amorphous HfO2 with 6.7 OH per 100 Å² of surface, tetrakis(dimethylamido)hafnium adsorbed on a full inhibitor layer of pinacolborane (bound by HBpin + H* → BC6H12O2* + H2; 3.3 per nm²), simulation cell cross-section 1.19 nm² | ωB97M-V//r2SCAN+rVV10 (remark: not checked against measurements; one patch of a glass that a learned potential made) | molecular adsorption energy (negative if bound) -0.77 eV